DFT results

According to GGA-PBEsol, ZnFeIr2 (Fm-3m) has a volume of 13 Å³/atom. According to GGA-PBEsol, tetragonal lanthanum nickel copper silicide La₂Ni₄CuSi₃ (P-4m2) (-0.5% biaxial strain in the (110) plane) has a density of states within about 0.2 eV of the Fermi level of 0.695 states/eV per atom, an energy relative to the unstrained cell of 0.174 meV/atom and a mean in-plane stress, positive in tension of -0.485 GPa.